* MnTiBa<sub>2</sub>Se<sub>6</sub> (space group No. 164), (10-10)-oriented surface, d<sub>slab</sub> = 18.0 Å: HSE06 (remark: not the ground state; doubtful: it includes the strain energy of another functional's geometry) surface energy 0.2 J/m2
* Nb2Rh3Zn (space group P4/mmm), (110) surface, 8.1 Å film: PBEsol surface energy 2.4 J/m2
* Pd<sub>4</sub>Pt (space group No. 87), (110)-oriented surface, d<sub>slab</sub> = 13.0 Å: EAM (force field) surface energy 1.9 J/m2
* Al<sub>2</sub>Zn<sub>2</sub>Mg (space group No. 139), (100)-oriented surface, d<sub>slab</sub> = 5.8 Å: HSEsol (remark: doubtful: it includes the strain energy of another functional's geometry) surface energy 1.1 J/m2
* GaZn<sub>2</sub>LaGe (space group No. 44), (100)-oriented surface, d<sub>slab</sub> = 8.5 Å: BLYP (remark: doubtful: it includes the strain energy of another functional's geometry) surface energy 0.6 J/m2
* InZnZr<sub>4</sub>C<sub>2</sub> (space group No. 187), (11-20)-oriented surface, d<sub>slab</sub> = 6.6 Å: r²SCAN+D3(BJ) surface energy 2.1 J/m2
* Al<sub>2</sub>Cu<sub>3</sub>Ag<sub>2</sub> (space group No. 12), (001)-oriented surface, d<sub>slab</sub> = 6.9 Å: vdW-DF2 (remark: doubtful: it includes the strain energy of another functional's geometry) surface energy 0.6 J/m2
* Au<sub>2</sub>ThK<sub>2</sub>Te<sub>4</sub> (space group No. 12), (100)-oriented surface, d<sub>slab</sub> = 8.1 Å: HSE06 surface energy 0.2 J/m2
* InAg<sub>2</sub>MgBa (space group No. 119), (100)-oriented surface, d<sub>slab</sub> = 9.0 Å: HISS (remark: doubtful: it includes the strain energy of another functional's geometry) surface energy 0.7 J/m2
* V<sub>5</sub>TaC<sub>6</sub> (space group No. 12), (010)-oriented surface, d<sub>slab</sub> = 4.4 Å: r²SCAN+D3(BJ) surface energy 3.8 J/m2
* (100)-oriented tetragonal AuCsBr3 perovskite surface (space group I4/mmm, tetragonal), slab thickness = 11.5 Å: r2SCAN surface energy 0.1 J/m2
* In<sub>6</sub>PtSr<sub>2</sub> (space group No. 164), (10-10)-oriented surface, d<sub>slab</sub> = 17.1 Å: PET-OMat-S (machine-learned potential) surface energy 0.4 J/m2
* In<sub>2</sub>Ag<sub>13</sub> (space group No. 2), (110)-oriented surface, d<sub>slab</sub> = 7.8 Å: PBEsol surface energy 1.1 J/m2
* orthorhombic PtGe, (110)-oriented surface, d<sub>slab</sub> = 4.7 Å: HSE06 (remark: doubtful: it includes the strain energy of another functional's geometry) surface energy 1.3 J/m2
* ZnAg<sub>4</sub> (space group No. 12), (110)-oriented surface, d<sub>slab</sub> = 10.2 Å: PBEsol surface energy 1.3 J/m2
* Sr2Pb (space group Pnma), (001) surface, 10.1 Å film: PET-OMat-S (machine-learned potential) surface energy 0.4 J/m2
* LaCa<sub>5</sub>N<sub>4</sub> (space group No. 12), (010)-oriented surface, d<sub>slab</sub> = 3.6 Å: r²SCAN+SOC (remark: doubtful: it includes the strain energy of another functional's geometry) surface energy 0.8 J/m2
* La5AgZn4 (space group P4/mmm), (110) surface, 7.9 Å film: r2SCAN (remark: doubtful: the cells may differ in a second way, such as a distortion that only some of them made, so their differences needn't come from the stated change) surface energy 0.8 J/m2
* CaAg2SnS4 (space group I-42m), (100) surface, 9.2 Å film: r²SCAN+D3(BJ)-ATM (remark: doubtful: it includes the strain energy of another functional's geometry) surface energy 0.8 J/m2
* NbTaHf<sub>2</sub>Ge<sub>2</sub> (space group No. 71), (100)-oriented surface, d<sub>slab</sub> = 7.6 Å: HSE06 (remark: doubtful: it includes the strain energy of another functional's geometry) surface energy 2.6 J/m2
* ZrY<sub>2</sub>Sb<sub>3</sub> (space group No. 139), (100)-oriented surface, d<sub>slab</sub> = 8.5 Å: PBEsol surface energy 1.1 J/m2
* CoCuS<sub>2</sub> (space group No. 166), (11-20)-oriented surface, d<sub>slab</sub> = 11.6 Å: r²SCAN+rVV10 surface energy 1.0 J/m2
* GaCu<sub>2</sub>PdSc<sub>4</sub> (space group No. 166), (10-10)-oriented surface, d<sub>slab</sub> = 5.3 Å: PET-OMat-S (machine-learned potential) surface energy 1.3 J/m2
* SnZn<sub>2</sub>Au<sub>8</sub> (space group No. 12), (001)-oriented surface, d<sub>slab</sub> = 12.8 Å: r2SCAN surface energy 0.9 J/m2